DFT results

Task: estimate the HSE06 on r2SCAN geometries result for an O atom (bonded to 1 Ga and 3 Zn; 3.77 Å from the defect) at interstitial H (charge -1; as a hydroxyl; nearest metals In at 2.6 Å, Zn at 2.6 Å, Ga at 2.7 Å, Ga at 2.8 Å and In at 3.0 Å) in amorphous InGaZnO₄ (remark: such values missed their lab check; a learned potential made the glass; metals trap two of the electrons, and in HSE06 such forms are almost never as stable as charge +1; includes a lasting rearrangement of the glass).
Answer: quadrupole coupling C_Q of ¹⁷O -4.02 MHz